First-principles data

formula  symmetry  system  method  remark  result
AlTlBi2  I-42d  -  r²SCAN+SOC  -  mean atomic volume 36.8 Å³/atom
Ba2Er2O5  C2/m  +2.25% biaxial strain in the (010) plane  mBEEF  -  net magnetic moment μ 0.67 μB/atom
LaZnAl  Imm2  -  HSE  -  average DOS within approximately ±0.2 eV of the Fermi level 0.355 states/eV per atom
Tl2SiSe3  P-1  -0.8% equibiaxial strain in (001)  HSE  without LO-TO splitting  highest Γ-point phonon frequency 465 cm⁻¹